Computed values

Calculations on Hf3TiCrN4 (Cm) with r2SCAN yield an atomic volume of 12 Å³ per atom.
With r2SCAN, we obtain for MgZrRhIn (No. 216) an atomic volume of 18 Å³ per atom.
Calculations on SnPbSi6C4Ge4 (No. 38) with r2SCAN yield an atomic volume of 17 Å³ per atom.
With r2SCAN, we obtain for MgTi5N6 (No. 12) an atomic volume of 9 Å³ per atom.
With HSE06, we obtain for CsRbPtC2 (No. 156) an atomic volume of 28 Å³ per atom.
Calculations on In7GaAl2P6As4 (C2) with HSE06 yield an atomic volume of 25 Å³ per atom.
Calculations on VCr3Mo2Ge2 (No. 5) with PBEsol yield an atomic volume of 13 Å³ per atom.
With HSE06, we obtain for Rb2KNb3O9 (No. 156) an atomic volume of 13 Å³ per atom.